Calculated properties

LaRhSiN in P4/nmm, tetragonal was studied in PET-OMat-S (machine-learned potential) (remark: without LO-TO splitting), where its ω_max(Γ) equals 749 1/cm.